First-principles data

PBEsol predicts that K2MnCl4Br2 (I4/mmm) has a largest spin moment on one atom of 2.877 μB, a magnetocrystalline anisotropy (positive for an easy axis) of -0.043 meV/atom, a magnetocrystalline anisotropy per volume (positive for an easy axis) of -0.265 MJ/m³ and an orbital moment of the most magnetic element of -0.005 μB.
SOGGA11 predicts that BaMnF6 (R-3m) has a largest spin moment on one atom of 2.670 μB.
r2SCAN0 predicts that Sr2CuF8 (C2/m) has a largest spin moment on one atom of 0.744 μB and a median energy of the optical transitions of 5.560 eV.
BLYP predicts that NaOsF6 (C2) has a largest spin moment on one atom of 2.010 μB.
r2SCAN predicts that the (11-20) surface of RbLiRhF6 (P312) (10.5 Å film) has a largest spin moment on one atom of 0.633 μB.
PBEsol+U+SOC gives a sheet of MnPt2Se6 (C2/m) (1 layer) a largest spin moment on one atom of 3.839 μB and a largest orbital moment on one atom, in size of 0.015 μB.
PBEsol+U gives ilmenite-type nickel titanate (remark: not the ground state) a largest spin moment on one atom of 1.747 μB. In experiments on it, the ordered moment is 2.2 μB (trigonal, for Ni, 4.2 K).
HLE17 predicts that HfVSi2O7 (C2) has a largest spin moment on one atom of 2.769 μB.
HSE03 predicts that a sheet of MnS2 (P-3m1) (2 layers) has a largest spin moment on one atom of 3.427 μB.
r2SCAN gives a sheet of CoTeMoO6 a largest spin moment on one atom of 2.650 μB.
HSE06 gives a (100)-oriented surface of α-Sr2VO4 (I4/mmm) (3.8 Å film) a largest spin moment on one atom of 0.810 μB.
r2SCAN+rVV10 predicts that RbMgMnCl6 (C2) has a largest spin moment on one atom of 3.753 μB.
r2SCAN predicts that La2FeCoO6 (R-3) has a largest spin moment on one atom of 3.880 μB.
PBEsol gives the (010) surface of Gd2Si2O7 (P21/c) (16.5 Å film) a largest spin moment on one atom of 6.861 μB.
HSE06 predicts that MnAgIn2S4 (I-42m) has a largest spin moment on one atom of 4.318 μB.
HISS gives a two-dimensional crystal of HfTi2VSe8 (P2/m) (1 layer) a largest spin moment on one atom of 1.874 μB.
PBEsol gives the (11-20) surface of InNiO3 (R3c) (10.4 Å film) a largest spin moment on one atom of 0.852 μB.
CAM-B3LYP predicts that a neutral aluminum-on-antimony antisite in InAlAsSb (P3m1) (36-atom cell) has a largest spin moment on one atom of 0.002 μB.
r2SCAN gives a (001)-oriented surface of Cs2IrOCl5 (Cmcm) (8.6 Å film) a largest spin moment on one atom of 0.809 μB.
HSE06 gives a (11-20)-oriented surface of SrRuNiO6 (P312) (10.0 Å film) a largest spin moment on one atom of 1.109 μB.
HLE17 predicts that a two-dimensional crystal of CrClBr2 (C2/m) (1 layer) has a largest spin moment on one atom of 3.310 μB.
mBEEF gives Ba2OsHO6 (Cm) (remark: not the ground state) a largest spin moment on one atom of 0.589 μB.
MS1 predicts that graţianite (MnBi2S4) (remark: not the ground state) has a largest spin moment on one atom of 4.435 μB.
r2SCAN+rVV10 predicts that a two-dimensional crystal of chromium sulfide chloride (P3m1) (1 layer) has a largest spin moment on one atom of 2.918 μB and an orbital moment of the most magnetic element of -0.013 μB.
PBEsol predicts that a neutral O vacancy (site 3 of 4) in UPb2TeO8 (P21/c) (24-atom cell) (remark: doubtful) has a largest spin moment on one atom of 1.045 μB.
LAK gives Rb2CuCl2Br2 (Cmce) a largest spin moment on one atom of 0.563 μB.
HSE06+D3(BJ) predicts that a sheet of BaRh2F12 (P-1) (2 layers) has a largest spin moment on one atom of 1.138 μB.
PBEsol gives a hafnium-on-lanthanum substitution (7-fold site) in X1-lanthanum oxyorthosilicate (1 in 8) (remark: doubtful: the result may have an error that comes from the set-up or the analysis) a largest spin moment on one atom of 0.084 μB.
HSE06 gives a rhenium-on-silicon substitution in orthorhombic beryllium silicon nitride (Pna2_1) (1 in 8) (remark: doubtful: two programs disagree under PBEsol) a largest spin moment on one atom of 0.500 μB.
r2SCAN predicts that K2LiCrF6 (Fm-3m) has a largest spin moment on one atom of 2.836 μB.
PBEsol predicts that Mn4C (Pm-3m) (remark: doubtful: a reported test of magnetic order or of stability may not show what is said of it) has a largest spin moment on one atom of 3.136 μB.
PBEsol gives TiMnGaC (P6_3mc) (remark: doubtful) a largest spin moment on one atom of 0.913 μB.